Computed values

When the reaction C2H5* → C2H4* + H* on Al-terminated Al3Ta(110) precovered with 4.3 C2H5 per nm² (surface cell area 1.4 nm²) is calculated with RPBE//rev-vdW-DF2 (remark: it binds differently on the clean surface), the difference in gas-referenced transition-state energy between the covered and clean surfaces (covered − clean) is 0.96 eV.
We ran ωB97M-V/SMD//B3LYP-D4 on OH⁻-induced Si–C bond scission in Si(OH)3–CH3 (low-k OSG cluster model) in aqueous solution (microsolvated by 2 extra waters, 1 mol/L etchant, associative route) (remark: this method missed its lab check; the change with temperature is unreliable; B3LYP-D4 and ωB97M-V disagree, so the saddle may be misplaced) and found that its ΔG‡ at 80 °C (maximum rise in G from the reactants or any prior minimum) is 123.1 kJ/mol and its log₁₀(k_TST/s⁻¹) per bond (80 °C, [etchant] = 1 M) is -5.3.